amorphous InGaZnO4 of low density (4.75 g/cm³), O atom (neighbours Ga at 1.81 Å (which has 4 O), In at 2.04 Å (4 O), Zn at 2.40 Å (5 O); 3.43 Å from the defect) at an O vacancy (charge 0; the missing O was bonded to 1 In and 2 Zn; nearest metals In at 2.0 Å, Zn at 2.2 Å, Zn at 2.6 Å, Ga at 3.1 Å and Ga at 3.3 Å) | r2SCAN with a full core hole (remark: such values missed their lab check; a learned potential made the glass; includes a lasting rearrangement of the glass) | O K-edge NEXAFS onset shift referenced to the same atom without the defect: -0.95 eV | change in oxygen K-edge X-ray absorption centroid energy from that of the same atom without the defect: -0.23 eV
Sc–Tl pair (neutral atoms, isolated), lowest-lying state found, measured from the free-atom dissociation limit | scalar-relativistic ωB97M-V (remark: not checked against measurements; lacks spin-orbit coupling, which matters here) | interaction energy ΔE_int at 1.6 Å: 18.81 eV | interaction energy ΔE_int at 1.8 Å: 8.878 eV | interaction energy ΔE_int at 2 Å: 4.071 eV | interaction energy ΔE_int at 2.2 Å: 1.497 eV | interaction energy ΔE_int at 2.4 Å: 0.214 eV | interaction energy ΔE_int at 2.6 Å: -0.344 eV
OH-terminated amorphous SiO2 (4.1 OH nm⁻²), reaction O-H* + Hf(NMe2)4 → O-Hf(NMe2)3* + HNMe2 (Hf(NMe2)4 = tetrakis(dimethylamido)hafnium) at a full inhibitor layer of 1,3-diisopropylimidazol-2-ylidene (bound by IiPr + H* → C9H17N2*; 0.7 per nm²), surface cell area 1.45 nm², p = 10 Pa | transition-state theory on optB88-vdW//r2SCAN+rVV10 (remark: not checked against measurements; from a constrained structure, not a true saddle; one patch of a glass that a learned potential made; the slab has a lower form; with estimated vibrations) | Arrhenius activation energy Ea with the adsorbed state as initial state, T = 250 °C: 0.20 eV | log10 k_fwd (k_fwd in s⁻¹, adsorbed reactant) at 250 °C: 11.2 | base-10 logarithm of the reverse rate coefficient in s⁻¹ at 250 °C: 3.0 | log10 of the reaction probability at 250 °C: 0.0
baddeleyite-type HfO2, Ni at the Hf position, charge -1, spin 1/2, about C1 symmetry, nucleus: O with 1 Ni at 1.86 Å and 2 Hf at 2.06 to 2.11 Å, 1.86 Å from the atom with the most spin | DD-PBE0 on HSE06 geometries (remark: the ground state is unsure) | a_iso(¹⁷O): -2.92 MHz | oxygen-17 anisotropic hyperfine constant b, defined by A∥ = a + 2b: 6.08 MHz | nuclear quadrupole coupling constant of ¹⁷O: -6.24 MHz | local spin population from Voronoi analysis: -0.045 electrons
bare Ru(0001) surface, (ethylcyclopentadienyl)(pyrrolyl)ruthenium adsorbed on a full inhibitor layer of bis(dimethylamino)dimethylsilane (bound by SiMe2(NMe2)2 → SiC6H17N2* + ½ H2; 1.9 per nm²), 1.57 nm² surface unit cell | optB88-vdW//r2SCAN+rVV10 (remark: not checked against measurements; it binds more strongly between the inhibitors) | molecular ΔE_ads (negative for binding): -0.89 eV
CTa [No. 225], Cu in an interstitial position | r2SCAN (remark: not checked against measurements) | solution energy of Cu relative to bulk Cu: 6.32 eV
wurtzite GaN, Ag at the Ga position, defects of charge -2 at 1 × 10²⁰ cm⁻³, no scattering by free electrons or holes | HSE06 (partly with r2SCAN force constants) + T-matrix and Boltzmann transport (remark: the same calculation in r2SCAN missed its lab check on dopants that give free carriers) | average defect scattering rate of 1 THz phonons from mass contrast alone: 0.014 ns⁻¹ | average defect scattering rate of 1.5 THz phonons from mass contrast alone: 0.075 ns⁻¹ | average defect scattering rate of 2 THz phonons from mass contrast alone: 0.27 ns⁻¹ | average defect scattering rate of 3 THz phonons from mass contrast alone: 2.3 ns⁻¹ | average defect scattering rate of 4 THz phonons from mass contrast alone: 20 ns⁻¹ | average defect scattering rate of 6 THz phonons from mass contrast alone: 18 ns⁻¹
hydroxylated α-Al2O3(0001), with 15.3 bridging OH per nm², recoil ejection of OH from the surface, COM kick to OH along the outward normal, E_recoil = 8.56 eV, 2 O-Al bonds to slab, group's O at depth 0.86 Å from topmost atom, A_cell = 1.37 nm², T = 0 K, one run | r2SCAN molecular dynamics (remark: the fragment may still share charge with the slab where its flight was stopped) | pull-back force on OH at 49.03 fs: 0.80 eV/Å | pull-back force on OH at 57.86 fs: 0.70 eV/Å
reaction of Zn(CH3)2 with HCOOH to form Zn(HCOO)(CH3) and CH4 in the gas phase | transition-state theory with Eckart tunneling on PBE0-D3(BJ)//ωB97X-D3(BJ) (remark: the same calculation in ωB97M-V missed its lab check on rates) | log10 of the bimolecular rate constant in cm³/(molecule·s) at 100 °C (high-pressure limit): -13.9 | log10 of the bimolecular rate constant in cm³/(molecule·s) at 200 °C (high-pressure limit): -13.9 | log10 of the bimolecular rate constant in cm³/(molecule·s) at 300 °C (high-pressure limit): -13.9 | log10 of the bimolecular rate constant in cm³/(molecule·s) at 400 °C (high-pressure limit): -13.9
self-trapped holes (a peroxide at charge +2) in amorphous In-Ga oxide (In:Ga = 1:5), on atoms within a few Å of an O site at the top of the valence band, originally bonded to Ga at 1.81 Å, Ga at 1.98 Å, In at 2.07 Å, Fermi level at the conduction band minimum, against the perfect film | HISS (remark: a learned potential made the glass; not checked against measurements, and a related check on crystals missed; a single hole may be bound too weakly; one site in one model) | E_form, charge state +1: 2.98 eV
Re at the Σ7 (321)[-111] symmetric tilt grain boundary in bcc Mo, one solute atom per 0.93 nm² | PBEsol (remark: only its sign in r2SCAN was checked against measurements) | effect of solute on work of separation, per solute atom, Rice-Wang (positive = cohesion-enhancing, negative = embrittling), ground-state solute site on either fracture surface: 0.24 eV
bare InN(10-10) surface, neutral Si atom on In's site, surface cell area 1.61 nm² | r2SCAN+rVV10 (remark: this method missed its lab check) | E(top layer) − E(layer 6): -0.11 eV | total-energy difference E_2nd layer − E_6th layer: -0.94 eV | segregation energy, 6th atomic layer → 3rd atomic layer (negative = favourable): 0.01 eV | E_seg(6→4), negative = favourable: -0.17 eV